Relaxed structures from a DFT study of Au on Si's site next to interstitial Mn in Si (Fd-3m)

They can include metastable forms and reference structures, such as a clean host or a free molecule. Learned potentials proposed many of the starting structures, and made any amorphous part.

A periodic cell (AuMnSi255, charge +1, net moment 3 μB), relaxed in r2SCAN:
257
Lattice="-10.8885 10.8885 10.8885 10.8885 -10.8885 10.8885 10.8885 10.8885 -10.8885" pbc="T T T"
Si 9.527 9.528 -9.526
Si 10.889 8.168 -8.164
Si 8.167 10.889 -8.164
Si 9.527 6.806 -6.805
Si 6.807 9.527 -6.805
Si 10.89 5.446 -5.445
Si 8.169 8.166 -5.443
Si 5.446 10.885 -5.443
Si 5.49 16.255 -5.366
Si 14.973 4.086 -4.082
Si 6.802 6.806 -4.088
Si 12.253 6.809 -4.085
Si 4.083 9.526 -4.083
Si 9.53 9.529 -4.082
Si 6.806 12.246 -4.083
Si 4.071 14.937 -4.048
Si 5.443 2.722 -2.724
Si 16.331 2.725 -2.722
Si 8.16 5.44 -2.73
Si 13.613 5.454 -2.721
Si 5.444 8.165 -2.723
Si 10.898 8.169 -2.721
Si 2.723 10.885 -2.722
Si 8.168 10.887 -2.722
Si 5.45 13.591 -2.702
Si 2.726 16.332 -2.71
Si 4.085 1.363 -1.359
Si 1.361 4.088 -1.358
Si 6.801 4.083 -1.362
Si 12.259 4.072 -1.375
Si 4.082 6.805 -1.363
Si 9.515 6.816 -1.375
Si 6.803 9.53 -1.363
Si 4.079 12.24 -1.351
Si 1.362 14.973 -1.356
Si -0.001 0.002 0.004
Si 16.328 0 0.004
Si 2.72 2.723 0
Si 8.146 2.702 -0.006
Si 13.609 2.717 0
Si 5.44 5.444 -0.002
Si 10.81 5.367 -0.046
Si 13.57 8.127 0.017
Si 2.72 8.166 -0.002
Si 8.16 8.166 0
Si 5.444 10.885 0.004
Si 2.723 13.611 0.004
Si 0.017 16.35 0.003
Si 14.983 4.08 1.35
Si 12.166 6.722 1.3
Si 9.524 9.539 1.35
Si 4.084 -1.359 1.365
Si 9.527 -1.363 1.361
Si 1.36 1.363 1.362
Si 6.795 1.351 1.365
Si 12.251 1.355 1.358
Si 17.695 1.36 1.359
Si 9.492 4.049 1.373
Si 4.081 4.084 1.361
Si 1.359 6.807 1.361
Si 6.799 6.808 1.358
Si 4.079 9.529 1.36
Si 1.359 12.251 1.362
Si 6.803 12.252 1.359
Si -1.337 14.997 1.361
Si 4.083 14.972 1.363
Si 1.371 17.704 1.365
Si 5.446 -2.722 2.724
Si 16.334 -2.724 2.723
Si 2.721 0.002 2.724
Si 8.166 -0.003 2.721
Si 13.616 -0.004 2.717
Si -0.002 2.725 2.723
Si 5.44 2.722 2.721
Si 10.888 2.711 2.718
Si 16.333 2.717 2.723
Si 2.72 5.445 2.721
Si 8.154 5.444 2.718
Si 13.605 5.411 2.727
Si -0.001 8.171 2.718
Si 5.44 8.172 2.717
Si 10.854 8.162 2.727
Mn 13.597 8.153 2.736
Si 2.72 10.891 2.723
Si 8.16 10.889 2.723
Si -0.001 13.612 2.722
Si 5.444 13.612 2.724
Si -2.721 16.332 2.722
Si 2.723 16.334 2.724
Si 4.083 -4.082 4.085
Si 9.527 -4.083 4.083
Si 14.972 -4.084 4.082
Si 1.362 -1.36 4.085
Si 6.806 -1.361 4.085
Si 12.259 -1.365 4.073
Si -1.357 1.358 4.083
Si 4.082 1.362 4.085
Si 9.529 1.356 4.082
Si 14.974 1.355 4.081
Si -4.07 4.072 4.073
Si 1.36 4.083 4.083
Si 6.8 4.085 4.082
Si 12.236 4.071 4.096
Si -1.36 6.809 4.079
Si 4.079 6.816 4.073
Si 9.515 6.793 4.096
Si 1.359 9.528 4.082
Si 6.799 9.53 4.081
Si -1.368 12.245 4.077
Si 4.082 12.252 4.084
Si 1.361 14.972 4.084
Si 15.032 6.722 4.167
Si 12.166 9.588 4.167
Si 5.444 -5.438 5.448
Si 10.89 -5.443 5.443
Si 2.726 -2.718 5.445
Si 8.167 -2.721 5.445
Si 13.612 -2.724 5.443
Si 0.005 0.001 5.448
Si 5.447 0.004 5.443
Si 10.905 -0.003 5.427
Si -2.714 2.716 5.449
Si 2.722 2.724 5.445
Si 8.169 2.725 5.434
Si 13.614 2.711 5.445
Si 0 5.446 5.443
Si 5.441 5.461 5.427
Si -2.723 8.169 5.435
Si 2.72 8.168 5.443
Si 8.154 8.171 5.445
Si -5.439 10.895 5.444
Si -0.004 10.889 5.439
Si 5.44 10.891 5.445
Si -2.723 13.61 5.438
Si 2.721 13.614 5.446
Si 10.882 5.438 5.451
Si 13.605 8.162 5.478
Si 10.81 10.934 5.522
Si 9.528 -6.8 6.805
Si 6.8 -4.076 6.812
Si 12.249 -4.083 6.806
Si 4.086 -1.357 6.805
Si 9.552 -1.361 6.781
Si 1.367 1.357 6.812
Si 6.813 1.369 6.795
Si 12.251 1.356 6.804
Si -1.356 4.084 6.805
Si 4.083 4.108 6.781
Si 9.522 4.079 6.81
Si -4.07 6.816 6.817
Si 1.36 6.806 6.806
Si 6.8 6.807 6.804
Si 12.236 6.793 6.818
Si -6.794 9.539 6.809
Si -1.363 9.529 6.802
Si 4.081 9.528 6.805
Si 9.492 9.516 6.84
Si 1.361 12.247 6.801
Si -4.079 12.254 6.807
Si 6.801 12.25 6.805
Si -6.804 14.971 6.802
Si -1.361 14.972 6.8
Si 8.207 0.011 8.125
Si 5.454 2.764 8.125
Si 10.884 -8.158 8.173
Si 8.166 -5.438 8.167
Si 13.609 -5.445 8.164
Si 5.45 -2.701 8.176
Si 10.887 -2.721 8.165
Si 2.742 0.007 8.176
Si 0.006 2.722 8.167
Si 10.898 2.725 8.163
Si -2.714 5.44 8.173
Si 2.722 5.443 8.165
Si 8.169 5.455 8.164
Si -5.444 8.166 8.172
Si -0.002 8.166 8.164
Si 5.44 8.168 8.167
Si 10.888 8.171 8.178
Si -8.168 10.889 8.172
Si -2.723 10.887 8.164
Si 2.72 10.889 8.165
Si 8.146 10.895 8.187
Si -0.005 13.604 8.158
Si 9.527 -9.526 9.531
Si 6.809 -6.806 9.523
Si 4.089 -4.072 9.541
Si 9.521 -4.076 9.532
Si 1.372 -1.355 9.541
Si 12.248 -1.361 9.527
Si 6.852 -1.325 9.481
Si -1.363 1.366 9.523
Si 4.119 1.408 9.481
Si 9.538 1.369 9.52
Si -4.083 4.083 9.531
Si 1.367 4.077 9.532
Si 6.813 4.094 9.52
Si -6.803 6.808 9.534
Si -1.357 6.806 9.531
Si 4.082 6.804 9.527
Si 9.529 6.807 9.532
Si -9.526 9.53 9.534
Si -4.082 9.53 9.529
Si 1.36 9.527 9.525
Si 6.795 9.524 9.537
Si -1.361 12.246 9.527
Si 4.085 12.248 9.525
Si 5.549 0.105 10.783
Si 8.166 -8.164 10.89
Si 5.45 -5.443 10.883
Si 10.885 -5.438 10.888
Si 8.156 -2.701 10.882
Si 0 0.006 10.883
Si 10.889 0.004 10.885
Si -2.72 2.722 10.89
Si 2.742 2.712 10.882
Si 8.208 2.764 10.878
Si -5.442 5.444 10.892
Si 0.005 5.441 10.888
Si 5.447 5.445 10.885
Si -8.161 8.172 10.893
Si -2.721 8.165 10.889
Si 2.721 8.164 10.887
Si 8.166 8.168 10.892
Si -5.449 10.885 10.889
Si -0.001 10.885 10.886
Au 4.2 -1.244 12.132
Si 9.526 -6.802 12.248
Si 6.791 -4.072 12.244
Si 9.527 -1.357 12.246
Si 1.372 1.348 12.244
Si 6.852 1.408 12.214
Si -1.358 4.082 12.248
Si 4.086 4.083 12.246
Si 1.362 6.804 12.249
Si 4.084 9.524 12.248
Si -4.081 6.805 12.251
Si 6.806 6.804 12.25
Si 8.165 -5.434 13.608
Si 8.156 0.007 13.59
Si 0.009 2.721 13.608
Si 5.45 2.712 13.59
Si -2.72 5.443 13.612
Si 2.726 5.444 13.606
Si 0.001 8.165 13.609
Si 5.427 -2.762 13.651
Si 2.682 -0.017 13.651
Si 6.791 -1.355 14.961
Si 4.089 1.347 14.961
Si -1.373 1.375 14.962
Si -4.087 4.088 14.972
Si 1.365 4.085 14.968
Si 6.8 4.077 14.965
Si -2.729 2.731 16.337
Si 2.724 2.721 16.323
Si 5.444 5.441 16.327
Si 1.371 1.375 17.706

A periodic cell (AuMnSi255, net moment 4 μB), relaxed in r2SCAN:
257
Lattice="-10.8885 10.8885 10.8885 10.8885 -10.8885 10.8885 10.8885 10.8885 -10.8885" pbc="T T T"
Si 10.85 10.877 -10.852
Si 10.867 8.173 -8.151
Si 9.516 6.8 -6.795
Si 14.968 6.806 -6.796
Si 12.246 9.526 -6.801
Si 9.522 12.248 -6.804
Si 10.887 5.444 -5.439
Si 8.155 8.164 -5.437
Si 10.884 10.889 -5.443
Si 8.164 13.609 -5.443
Si 9.526 4.082 -4.082
Si 14.97 4.083 -4.081
Si 6.796 6.797 -4.082
Si 12.247 6.806 -4.08
Si 4.077 9.524 -4.079
Si 9.523 9.525 -4.082
Si 6.801 12.25 -4.082
Si 4.081 14.979 -4.082
Si 10.889 2.723 -2.723
Si 16.333 2.722 -2.723
Si 8.161 5.438 -2.721
Si 13.61 5.445 -2.721
Si 5.44 8.161 -2.721
Si 10.884 8.166 -2.721
Si 2.721 10.887 -2.723
Si 8.162 10.888 -2.722
Si 5.439 13.613 -2.724
Si 9.532 1.361 -1.36
Si 14.972 1.361 -1.362
Si 6.791 4.071 -1.37
Si 12.249 4.084 -1.359
Si 4.077 6.796 -1.366
Si 9.522 6.802 -1.361
Si 1.364 9.524 -1.366
Si 6.802 9.524 -1.362
Si 12.245 9.527 -1.359
Si 4.077 12.25 -1.366
Si 9.524 12.249 -1.362
Si 1.362 14.979 -1.362
Si 6.801 14.972 -1.364
Si 10.894 0.004 0.001
Si 16.332 -0.001 0
Si 2.716 2.687 -0.016
Si 8.177 2.735 -0.008
Si 13.611 2.723 -0.001
Si 19.056 2.717 -0.006
Si 5.438 5.435 -0.005
Si 16.332 5.443 -0.003
Si 10.891 5.45 0.001
Si 2.723 8.161 -0.003
Si 8.164 8.164 0
Si 5.433 10.886 -0.01
Si 10.884 10.889 0.001
Si 2.719 13.613 -0.004
Si 8.16 13.612 -0.003
Si 5.526 0.072 0.082
Si 2.627 19.002 0.078
Si 4.073 4.07 1.347
Si 6.788 12.248 1.345
Si 4.081 -1.366 1.389
Si 9.538 -1.358 1.363
Si 14.971 -1.359 1.363
Si 20.379 -1.358 1.386
Si 1.342 1.359 1.362
Si 6.882 1.404 1.439
Si 12.252 1.366 1.365
Si 17.691 1.361 1.36
Si 9.533 4.092 1.365
Si 14.97 4.086 1.36
Si 1.362 6.797 1.353
Si 6.801 6.8 1.357
Si 12.248 6.812 1.365
Si 4.081 9.524 1.358
Si 9.524 9.527 1.362
Si 1.361 12.25 1.358
Si 4.079 14.972 1.357
Si 1.315 17.624 1.432
Si 5.453 -2.728 2.732
Si 10.893 -2.722 2.722
Si 16.327 -2.724 2.727
Si 2.709 0.011 2.725
Si 13.61 0.002 2.725
Si 19.029 -0.001 2.744
Si -0.006 2.724 2.726
Si 5.435 2.735 2.734
Si 10.893 2.729 2.727
Si 16.329 2.72 2.718
Si 2.722 5.438 2.717
Si 13.612 5.449 2.72
Si 8.168 5.451 2.724
Si 0.006 8.164 2.712
Si 5.444 8.164 2.721
Si 10.895 8.177 2.731
Si 2.722 10.888 2.719
Si 8.142 10.89 2.699
Si 0 13.609 2.721
Si 5.441 13.612 2.717
Si 8.203 -0.01 2.759
Si 2.728 16.303 2.755
Si 9.491 12.254 4.048
Si 9.526 -4.078 4.083
Si 6.807 -1.358 4.095
Si 12.252 -1.361 4.086
Si 17.676 -1.362 4.098
Si 4.083 1.361 4.088
Si 9.549 1.369 4.105
Si 14.969 1.365 4.086
Si 1.361 4.082 4.082
Si 6.809 4.092 4.089
Si 12.25 4.097 4.088
Si 17.696 4.078 4.075
Si -1.352 6.801 4.073
Si 4.082 6.802 4.079
Si 9.529 6.816 4.086
Si 1.361 9.525 4.079
Si 6.806 9.527 4.081
Si -1.361 12.248 4.078
Si 4.082 12.249 4.081
Si 1.356 14.954 4.102
Si 6.796 14.974 4.081
Si 5.442 -5.442 5.447
Si 2.719 -2.719 5.449
Si 8.166 -2.722 5.449
Si 13.609 -2.728 5.446
Si 2.72 2.723 5.446
Si 8.17 2.729 5.449
Si 13.607 2.729 5.445
Si 0.004 5.444 5.443
Si 16.324 5.436 5.426
Si 5.444 5.45 5.448
Si -2.708 8.173 5.424
Si 2.723 8.166 5.44
Si -5.409 10.878 5.407
Si 0.001 10.889 5.441
Si 5.445 10.889 5.441
Si 10.851 10.923 5.408
Si -2.719 13.613 5.439
Si 8.157 13.616 5.437
Si 5.444 0.004 5.45
Si 10.9 -0.002 5.456
Si 16.321 0.001 5.454
Si 10.895 5.465 5.452
Si 8.174 8.177 5.452
Si 2.724 13.601 5.453
Si 9.491 -6.776 6.802
Si 6.79 -4.069 6.809
Si 12.247 -4.091 6.803
Si 4.078 -1.355 6.809
Si 9.529 -1.361 6.809
Si 1.364 1.356 6.805
Si 6.808 1.366 6.809
Si 12.254 1.365 6.811
Si -1.343 4.066 6.801
Si 4.084 4.084 6.805
Si 9.531 4.097 6.807
Si -4.013 6.736 6.761
Si 1.363 6.806 6.803
Si 6.808 6.812 6.805
Si 12.252 6.844 6.809
Si -1.358 9.526 6.803
Si 4.084 9.527 6.801
Si 9.541 9.546 6.806
Si -6.741 9.558 6.78
Si -4.083 12.248 6.787
Si 1.36 12.244 6.809
Si 6.804 12.251 6.802
Si -5.368 8.114 8.072
Si 13.607 -5.457 8.163
Si 8.143 -5.425 8.164
Si 5.435 -2.713 8.169
Si 10.889 -2.728 8.166
Si 2.719 0 8.169
Si 8.168 0.002 8.167
Si 0.008 2.712 8.169
Si 5.442 2.723 8.168
Si 10.888 2.729 8.164
Si -2.691 5.415 8.174
Si 2.722 5.445 8.166
Si 8.163 5.448 8.169
Si 13.599 5.461 8.156
Si 0.004 8.169 8.164
Si 5.444 8.169 8.165
Si 10.899 8.195 8.192
Si -2.72 10.9 8.154
Si 2.724 10.889 8.164
Si 8.166 10.892 8.166
Si -5.46 13.577 8.161
Si 6.804 -6.805 9.527
Si 12.241 -6.83 9.508
Si 4.08 -4.081 9.529
Si 9.528 -4.09 9.525
Si 6.806 -1.36 9.528
Si 4.082 1.361 9.529
Si 9.53 1.365 9.526
Si 1.363 4.083 9.526
Si 6.803 4.085 9.526
Si -6.807 6.807 9.527
Si -1.353 6.806 9.524
Si 4.084 6.807 9.525
Si 9.522 6.817 9.523
Si -4.056 9.523 9.526
Si 1.363 9.533 9.523
Si 6.804 9.531 9.525
Si -6.782 12.209 9.549
Mn -6.778 9.512 9.556
Si -9.555 9.556 9.592
Si 10.895 -5.459 10.879
Si 2.72 -2.72 10.89
Si 8.171 -2.724 10.884
Si 5.443 -0.001 10.888
Si 10.897 0 10.878
Si 2.72 2.722 10.89
Si 8.161 2.72 10.886
Si 0.002 5.446 10.887
Si 5.44 5.443 10.888
Si 10.869 5.436 10.881
Si -5.441 5.453 10.892
Si -2.713 8.161 10.898
Si 2.724 8.176 10.88
Si 8.157 8.167 10.892
Si 9.526 -6.808 12.244
Si 6.805 -4.083 12.244
Si 4.08 -1.358 12.25
Si 9.541 -1.362 12.233
Si 1.357 1.362 12.249
Si 6.803 1.361 12.248
Si -1.365 4.086 12.241
Si 4.081 4.083 12.249
Si 1.363 6.82 12.235
Si 9.518 4.078 12.253
Si -4.078 6.805 12.255
Si 6.798 6.805 12.25
Si 8.166 -5.445 13.604
Si 5.447 -2.721 13.603
Si 2.721 0.004 13.611
Si 8.187 -0.001 13.586
Si -0.008 2.728 13.602
Si 5.438 2.717 13.613
Si -2.72 5.442 13.614
Si 8.159 5.444 13.612
Si 2.718 5.463 13.588
Si 6.829 -1.358 14.936
Si 1.357 4.113 14.936
Si 4.078 -4.07 14.969
Si 1.36 -1.342 14.986
Si 4.075 1.364 14.979
Si 6.799 4.081 14.971
Si 4.08 6.799 14.973
Si 2.746 -2.692 16.346
Si 2.683 2.745 16.294
Si -0.007 5.445 16.327
Si 5.434 5.43 16.34
Si 1.281 1.434 17.614
Si 4.063 4.059 17.686
Au 2.61 0.049 18.945
Si -0.039 2.745 19.017
Si -1.355 1.363 20.408

A periodic cell (AuMnSi255, charge -1, net moment 5 μB), relaxed in r2SCAN:
257
Lattice="-10.8885 10.8885 10.8885 10.8885 -10.8885 10.8885 10.8885 10.8885 -10.8885" pbc="T T T"
Si 10.867 8.172 -8.154
Si 9.516 6.802 -6.797
Si 5.433 5.434 -5.434
Si 10.884 5.441 -5.44
Si 8.157 8.166 -5.438
Si 8.169 13.606 -5.448
Si 9.52 4.082 -4.082
Si 14.971 4.083 -4.082
Si 6.8 6.801 -4.082
Si 12.247 6.806 -4.082
Si 9.526 9.528 -4.085
Si 6.804 12.249 -4.085
Si 4.083 14.975 -4.083
Si 5.449 2.727 -2.694
Si 10.884 2.723 -2.722
Si 16.336 2.722 -2.724
Si 13.609 5.445 -2.722
Si 8.177 5.459 -2.718
Si 5.441 8.164 -2.721
Si 10.893 8.175 -2.721
Si 2.721 10.887 -2.723
Si 8.165 10.889 -2.722
Si 5.441 13.611 -2.725
Si 4.083 1.384 -1.36
Si 9.523 1.361 -1.361
Si 6.814 4.102 -1.369
Si 12.247 4.084 -1.361
Si 4.08 6.8 -1.363
Si 9.535 6.817 -1.362
Si 6.804 9.526 -1.362
Si 4.078 12.25 -1.366
Si 1.36 14.975 -1.361
Si 6.802 14.969 -1.363
Si 4.079 17.691 -1.365
Si 10.888 0.003 -0.002
Si 2.75 2.727 0.005
Si 8.177 2.743 -0.005
Si 13.61 2.717 -0.008
Si 0.009 5.434 -0.011
Si 5.446 5.447 0.002
Si 16.334 5.441 -0.004
Si 10.893 5.453 0.001
Si 2.723 8.163 -0.002
Si 8.169 8.17 0.002
Si 5.434 10.888 -0.009
Si 2.718 13.611 -0.002
Si 8.162 13.611 -0.002
Si -0.006 21.749 0.005
Si 5.502 0.112 0.059
Si 2.61 18.996 0.059
Si 1.358 1.363 1.337
Si 6.79 12.248 1.347
Si 4.079 -1.357 1.364
Si 9.529 -1.358 1.359
Si 14.972 -1.36 1.36
Si 20.396 -1.353 1.371
Si 6.873 1.404 1.43
Si 12.249 1.363 1.361
Si 17.697 1.36 1.356
Si 4.074 4.102 1.371
Si 9.535 4.094 1.365
Si 14.97 4.075 1.35
Si 1.361 6.801 1.356
Si 6.804 6.809 1.361
Si 12.25 6.811 1.365
Si 4.081 9.526 1.36
Si 9.528 9.529 1.365
Si 1.359 12.249 1.361
Si 4.08 14.969 1.359
Si 1.317 17.625 1.43
Si 10.887 -2.72 2.719
Si 16.328 -2.724 2.726
Si 2.71 0.011 2.713
Si 13.61 0.001 2.722
Si 19.039 -0.004 2.734
Si 0.004 2.717 2.712
Si 5.438 2.743 2.734
Si 10.892 2.726 2.725
Si 16.332 2.717 2.713
Si 13.614 5.433 2.707
Si 2.725 5.459 2.734
Si 8.168 5.453 2.725
Si 0.005 8.166 2.713
Si 5.445 8.17 2.726
Si 10.897 8.177 2.733
Si 2.721 10.889 2.722
Si 8.146 10.893 2.703
Si -0.004 13.606 2.725
Si 5.442 13.611 2.719
Si 8.197 -0.004 2.754
Si 2.726 16.302 2.754
Si 4.08 -4.081 4.086
Si 9.526 -4.079 4.083
Si 1.36 -1.361 4.08
Si 6.802 -1.358 4.086
Si 12.25 -1.361 4.083
Si 17.682 -1.36 4.092
Si -1.361 1.36 4.077
Si 4.083 1.361 4.08
Si 9.546 1.365 4.103
Si 14.971 1.363 4.083
Si 1.362 4.082 4.077
Si 6.808 4.094 4.092
Si 12.25 4.09 4.084
Si 17.697 4.075 4.073
Si -1.353 6.802 4.073
Si 4.081 6.817 4.092
Si 9.53 6.813 4.086
Si 14.963 6.796 4.064
Si 1.359 9.528 4.083
Si 6.808 9.529 4.084
Si -1.368 12.248 4.084
Si 4.083 12.248 4.083
Si 9.5 12.247 4.057
Si 1.356 14.952 4.103
Si 6.801 14.973 4.083
Si 5.442 -5.441 5.444
Si 2.718 -2.72 5.444
Si 8.162 -2.72 5.444
Si 13.608 -2.726 5.445
Si -0.001 0.001 5.441
Si 5.441 0.003 5.444
Si 16.324 0 5.45
Si 2.721 2.723 5.441
Si 8.169 2.726 5.449
Si 13.609 2.726 5.444
Si 0.004 5.441 5.441
Si 16.327 5.433 5.423
Si 10.893 5.454 5.449
Si -2.711 8.172 5.423
Si 2.722 8.175 5.45
Si -5.44 10.86 5.439
Si -0.004 10.889 5.444
Si 5.447 10.891 5.445
Si -2.733 13.606 5.449
Si 10.899 -0.001 5.455
Si 5.444 5.453 5.45
Si 8.176 8.177 5.454
Si 2.722 13.6 5.455
Si 9.5 -6.778 6.808
Si 6.79 -4.069 6.807
Si 12.248 -4.089 6.804
Si 4.078 -1.356 6.805
Si 9.527 -1.361 6.807
Si 14.967 -1.363 6.807
Si 1.365 1.356 6.803
Si 6.804 1.363 6.806
Si 12.254 1.364 6.81
Si -1.342 4.064 6.801
Si 4.082 4.084 6.804
Si 9.528 4.09 6.807
Si -4.015 6.737 6.762
Si 1.361 6.806 6.804
Si 6.809 6.811 6.807
Si 12.247 6.829 6.803
Si -1.365 9.527 6.805
Si 4.085 9.531 6.807
Si 9.548 9.537 6.807
Si 1.358 12.245 6.81
Si -4.108 12.252 6.803
Si 6.81 12.251 6.804
Si -5.386 8.108 8.055
Si 13.608 -5.454 8.165
Si 8.146 -5.425 8.162
Si 5.434 -2.713 8.167
Si 10.888 -2.726 8.164
Si 2.721 0.001 8.168
Si 8.165 0.001 8.166
Si 0.01 2.711 8.167
Si 5.435 2.717 8.167
Si 10.887 2.726 8.166
Si -2.692 5.413 8.171
Si 2.721 5.445 8.166
Si 8.151 5.433 8.17
Si 13.599 5.454 8.155
Si -0.001 8.169 8.163
Si 5.447 8.169 8.168
Si 10.883 8.161 8.195
Si -2.732 10.9 8.155
Si 2.723 10.889 8.166
Si 8.175 10.89 8.165
Si 6.808 -6.806 9.526
Si 12.25 -6.826 9.518
Si 4.081 -4.082 9.529
Si 9.528 -4.087 9.526
Si 1.362 -1.357 9.53
Si 6.804 -1.36 9.529
Si 12.251 -1.363 9.524
Si -1.362 1.36 9.528
Si 4.079 1.359 9.53
Si 9.526 1.363 9.527
Si 1.362 4.083 9.528
Si 6.793 4.075 9.526
Si -1.359 6.808 9.525
Si 4.084 6.806 9.526
Si 9.508 6.796 9.519
Si -4.081 9.531 9.524
Si 1.36 9.532 9.523
Si 6.81 9.53 9.525
Si 12.226 9.527 9.528
Si 4.085 12.248 9.524
Mn -6.776 9.498 9.558
Si 8.176 -8.176 10.878
Si 2.723 -2.719 10.892
Si 8.169 -2.724 10.885
Si -0.001 0.002 10.893
Si 5.441 -0.001 10.892
Si 10.893 0 10.881
Si 2.719 2.722 10.893
Si 8.157 2.717 10.889
Si -5.446 5.45 10.888
Si -0.001 5.448 10.887
Si 5.44 5.441 10.89
Si 10.867 5.433 10.883
Si -2.728 8.167 10.888
Si 2.722 8.176 10.879
Si 8.163 8.164 10.891
Si 5.447 10.887 10.886
Si 9.53 -6.808 12.242
Si 6.804 -4.083 12.246
Si 9.535 -1.36 12.239
Si -1.363 4.084 12.246
Si 1.362 6.82 12.235
Si 6.801 6.806 12.249
Si 4.08 -1.358 12.255
Si 1.359 1.362 12.255
Si 6.799 1.36 12.254
Si 4.081 4.082 12.253
Si 9.516 4.075 12.253
Si -4.083 6.805 12.25
Si 8.168 -5.447 13.603
Si 5.446 -2.724 13.608
Si 2.72 0.002 13.62
Si 8.177 -0.004 13.596
Si -0.006 2.727 13.61
Si 5.433 2.713 13.621
Si -2.722 5.444 13.611
Si 8.158 5.442 13.614
Si 2.717 5.464 13.591
Si -5.446 8.167 13.606
Si 1.363 4.11 14.945
Si 1.362 -1.351 14.993
Si 6.814 -1.353 14.953
Si 4.073 1.36 14.993
Si 6.797 4.08 14.975
Si 4.081 6.802 14.973
Si 2.75 -2.727 16.328
Si -0.021 0.038 16.312
Si -2.724 2.727 16.328
Si 2.684 2.743 16.312
Si -0.006 5.445 16.328
Si 1.304 1.417 17.638
Si 4.083 -1.361 17.671
Si 4.073 4.062 17.695
Au 2.649 0.073 18.983
Si -0.021 2.743 19.017
Si -1.341 1.36 20.406
